formula & system & functional & remark & result \\
\hline
bare Si(100), with buckled dimers (p(2×2)) & W atom (in Cl3W; bonded to 3 Cl, and to 4 Si of the surface) of reacted WCl5 (split into Cl3W (on Si) and 2 × Cl (on Si)), coverage 0.85 per nm² & r2SCAN on r2SCAN+rVV10 geometries & other products may be lower; less sure, as electrons probably drifted into a level that the hole pulls down & Bader charge of W (with the core hole, counting its charge) 0.81 e; local spin moment of W (with the core hole) 1.39 μB; adsorbate's gain of Bader electrons with the core hole (which overstates the charge transfer) 1.00 \\
CH3CH2OH* → CH3CHOH* + H* on Ru(0001) already carrying 4.9 × 10¹⁴ C2H5/cm² & in-plane cell area 1.02 nm² & RPBE//rev-vdW-DF2 & not checked against measurements; the layer has a lower arrangement that the search missed; the search may have missed a lower arrangement of the layer & reaction energy (each species adsorbed separately) 0.86 eV \\
hexagonal germanium(IV) oxide & oxygen divacancy (Va_O–Va_O), charge 0, atom: O with 2 Ge at 1.74 to 1.77 Å, 2.8 Å from the defect & r2SCAN ΔSCF & such values missed their lab check & core-level O 1s binding-energy shift (relative to the perfect crystal) -0.33 eV; initial-state part of the O 1s shift (relative to the perfect crystal) -0.21 eV; final-state (screening) part of the O 1s shift (relative to the perfect crystal) -0.12 eV \\
amorphous ternary oxide containing gallium and zinc in a mole ratio of 1 to 5 & Zn atom (bonded to 4 O at 1.96 to 2.12 Å) (the lower in coupling of 2 such), melt-quench model no. 4, without defects & HSE06 on r2SCAN geometries & such values missed their lab check; a learned potential made the glass & quadrupole coupling C_Q of ⁶⁷Zn 22.3 MHz \\